Formula  Symmetry  Method  Remark  Enthalpy of mixing ΔH_mix from the Pbcn end members Y₂O₃ and Y₂S₃ [meV per atom]
Y₄SO₅  P2₁2₁2  MACE-MPA-0 (machine-learned potential)  doubtful: the cell and its end members may not have kept one structure  77.28